We ran PBEsol+D3 on KAgSb2S4 [C2, #5] (remark: doubtful: it includes the strain energy of another functional's geometry) and found that its ΔE_mix vs. C2/c KSbS2 and C2/c AgSbS2 is 67.97 meV atom⁻¹.